{"formula": "NaRu3Si2", "sg": "P6/mmm", "xc": "SCAN", "theoretical bandgap [eV]": 0.00}